Within CCSD(T)//PBE0-D3(BJ), the gas-phase reaction BH2(OtBu) → BH + tBuOH (remark: not checked against measurements; the saddle lies below the separated products) is found to have a single-step enthalpy barrier at 298 K of 446.3 kJ/mol.